- Al3 Te4 (Fd-3m, no. 227): MACE-MPA-0 (machine-learned potential) volume 28.3 Å³ per atom
- C2 Te1 Zn5 (P-62m, no. 189): PBE (remark: without LO-TO splitting) highest zone-center phonon 769 cm⁻¹
- rock-salt hafnium(IV) carbide (Fm-3m, no. 225): PBE volume 12.5 Å³ per atom
- Ba1 Hf2 O6 Pb1 (P4/mmm, no. 123): r²SCAN+SOC (remark: doubtful) hole mass (harmonic mean over directions) 0.578 m_e